Calculated properties

rhombohedral TlBiSe₂ [No. 166] by HSE → computed min. direct gap 0.50 eV, bandgap calculated with spin–orbit coupling (SOC) 0.12 eV